Simulation summary

magnesium tin phosphide MgSnP₂ [I4̄2d] by r2SCAN -> magnetization M 0.00 μ_B/atom
hexagonal WN(101̄2)/rhombohedral RbErS₂(0001) junction by r²SCAN+rVV10 (remark: this method failed a lab check: work of separation) -> work of separation 0.326 J m-2
Fm-3m Pd(111) on Cc Cu2SiS3(010) by r²SCAN+rVV10 -> shortest nearest-neighbor distance across the interface 2.22 Å, dipole-induced potential shift at the interface 0.333 eV
AlP₀.₁₈₇₅As₀.₈₁₂₅/Al₀.₅₆₂₅Ga₀.₄₃₇₅As₀.₃₁₂₅P₀.₆₈₇₅ heterostructure grown on GaAs(110) by HSE06 + SOC -> Ec(second layer) - Ec(first layer) 0.0993 eV, Ev(first layer) - Ev(second layer) -0.114 eV, theoretical bandgap of the first layer 1.99 eV, theoretical bandgap of the second layer 1.97 eV
face-centered cubic Au(111)/spinel ZnRh₂O₄(111) junction by r²SCAN+rVV10 -> shortest nearest-neighbor distance across the interface 2.46 Å, dipole-induced potential shift at the interface 0.828 eV
tetragonal InGaAs₂(100) [zincblende (110)] contacted by δ-TaNi₃(010) by r²SCAN+rVV10 with HSE06 band edges (remark: this method failed a lab check: a barrier's change between two metals on one substrate) -> electron barrier height 0.0306 eV, hole barrier height 0.528 eV
Rh(111) on MgGa2O4(001) (spinel structure) by r²SCAN+rVV10 -> vertical distance across the interface 2.25 Å
monoclinic BiS₂(101̄) contacted by D03-ordered Fe₃Al(100) by r²SCAN+rVV10 with HSE06 band edges (remark: this method failed a lab check: a barrier's change between two metals on one substrate) -> electron barrier height 0.624 eV, hole barrier height 0.802 eV
hexagonal TaS₂(0001)/orthorhombic BaPdS₂(010) junction by r²SCAN+rVV10 (remark: this method failed a lab check: work of separation) -> work of separation 0.679 J m-2
rhombohedral Bi₂Se₃(0001)/cubic BaSnO₃(100) junction by r²SCAN+rVV10 -> work of separation 0.399 J m-2, shortest nearest-neighbor distance across the interface 2.96 Å, dipole-induced potential shift at the interface -0.356 eV
hexagonal LiO(101̄2)/TiO₂(100) [P4₂/mnm] junction, coincidence cell 2 by r²SCAN+rVV10 -> work of separation 1.89 J m-2, shortest nearest-neighbor distance across the interface 1.88 Å, dipole-induced potential shift at the interface -1.37 eV
monoclinic SrBi₂O₄(100)/cubic Cu₃TaS₄(110) by r²SCAN+rVV10 with HSE06 band edges -> Ev(film) - Ev(substrate) -1.06 eV, Ec(film) - Ec(substrate) -0.372 eV